First-principles data

RPBE//rev-vdW-DF2 run on the reaction cyclo[C(CHCH)CHCHCHCHCH]* + O* → cyclo[C(CHC)CHCHCHCHCH]* + OH* on Ru(10-15) finished: energy barrier measured from the isolated adsorbed reactants = 1.37 eV
RPBE//rev-vdW-DF2 run on reaction MoCp(CO)2(NO)* + O* → Mo(cyclo[CCHCHCHCH])(CO)2(NO)* + OH* on Mo(110) (remark: a much lower path may exist; further bonds break past the saddle) finished: energy barrier measured from the isolated adsorbed reactants = 2.67 eV
rev-vdW-DF2 run on reaction (MeCp)* + O* → cyclo[C(CH2)CHCHCHCH]* + OH* on Rh(211) (remark: this method missed its lab check) finished: energy barrier measured from the isolated adsorbed reactants = 1.03 eV
r2SCAN+rVV10//rev-vdW-DF2 run on the reaction Ir(hfac)(CO)2* + O* → Ir(CO)2* + CF3C(O)2CHC(CF3)O* on Ir(211), hfac: hexafluoroacetylacetonate (remark: the same calculation in rev-vdW-DF2 missed its lab check; the path may rise further; only an estimate, as no saddle converged) finished: energy barrier measured from the isolated adsorbed reactants = 1.84 eV